Computed values

C7H15NO4 (space group No. 4)
functional: r2SCAN+rVV10
stiffness coefficient c11: 25.1 GPa
stiffness coefficient c12: 17.4 GPa
stiffness coefficient c13: 12.8 GPa
stiffness coefficient c22: 29.1 GPa
stiffness coefficient c23: 17.9 GPa
stiffness coefficient c33: 33.9 GPa

Pu(SO4)2 (space group No. 146)
functional: r2SCAN+U
average QTAIM charge of Pu: 2.69 e
average QTAIM charge of S: 4.07 e
average QTAIM charge of O: -1.35 e

Ba2CeThS6 (space group No. 14)
functional: r2SCAN+rVV10
calculated bandgap: 1.39 eV

Cu2Se3O6 (space group No. 2)
functional: r2SCAN+rVV10
stiffness coefficient c45: -5.5 GPa
stiffness coefficient c46: -2.2 GPa
stiffness coefficient c56: -1.0 GPa

La2ONCl (space group No. 12)
functional: r2SCAN
calculated smallest direct band-gap energy Eg,dir: 2.70 eV

Mo3O4(PO4)3 (space group P-1)
functional: r2SCAN+U
average Bader volume of Mo: 9.5 Å³
average Bader volume of P: 2.7 Å³
average Bader volume of O: 15.8 Å³

Mn2AuS4 (space group No. 227)
functional: r2SCAN
Re(ε) at 633 nm: 5.4
ε2 at 633 nm: 8.2

CsTl2YF6 (space group No. 148)
functional: r2SCAN
effective hole mass parallel to the ab plane: 3.8 mₑ
effective mass of holes in the c direction: 47 mₑ